Calculated properties

defect chalcopyrite zinc gallium selenide (No. 82) by r2SCAN+rVV10 => ρ 5.21 g/cm3, ΔE vs. competing phases -28 meV/atom, cohesive energy per atom 3.41 eV atom⁻¹ [measured: density 5.21 g/cm³ (defect chalcopyrite, structure assignment uncertain)]
In4Pt4Y (No. 194) by r²SCAN => modulus of rigidity (G) 47 GPa, Young's modulus (Y) 126 GPa
spinel magnesium indium sulfide, (100) face by r²SCAN => γ_surf 0.63 J/m^2
Ga24In7BiO48 (No. 8) by B3LYP => net spin moment 0.00 μB/atom
Sr16Ge7RuO32 (No. 1) by r2SCANh => ρ 5.02 g/cm3
Cr2Si2O7 (C2/m) by r²SCAN => largest local moment 2.43 μ_B, J_s 0.00 T, energy change from FM to the most stable non-FM ordering -6 meV per magnetic atom
Cu4SrAs2 (No. 166) by r²SCAN => ρ 6.94 g/cm3, ΔE vs. competing phases 26 meV/atom, cohesive energy per atom 3.71 eV atom⁻¹, D(E_F) 0.21 per eV per atom
TaTiC2 (No. 166) by r²SCAN => elongation of the equilibrium crystal shape 1, Wulff shape flatness 1, percentage of total facet area from the dominant form in the equilibrium morphology 100 %, weighted surface energy γ̄ (Wulff shape) 1.70 J/m^2, energy of formation for a particle 5 nanometres in size -0.728 eV atom⁻¹, sphericity of the Wulff shape 0.81